crystal; space group; functional; remark; result
Lu2USc2Pt5; Cmcm; r2SCAN; -; "mass density 13.57 g/cm³; energy above the convex hull of competing phases 15 meV/atom; cohesive energy E_c 6.29 eV/atom; total DOS at the Fermi energy 0.64 per eV per atom"
AlAg2NaF6; R-3; DD-r²SCANH with spin-orbit coupling; -; DD-r2SCANH minimum direct gap minus fundamental gap 0.18 eV
Na2BeH4; P-3m1; r2SCAN; -; "mass density 1.28 g/cm³; energy above the convex hull of competing phases 36 meV/atom; cohesive energy E_c 2.46 eV/atom"
IrB2; Fm-3m; r2SCAN; -; net magnetic moment μ 0.0 μB per atom
C4O2N4S2; P-1; r²SCAN+D4; -; net magnetic moment μ 0.0 μB per atom
ZrPt2S6; P-31m; HSE06+D3; -; formation energy from the elements -0.8 eV/atom
ZnEuH4; P21/m; r2SCAN; -; volume 11 Å³/atom
MoRb2F6; I4/mmm; r²SCAN+U; the magnetic order is undecided; "maximum local moment m_max 1.08 μ_B; μ_0M 0.14 T; min(E_non-FM) − E_FM 0.0 meV per magnetic atom"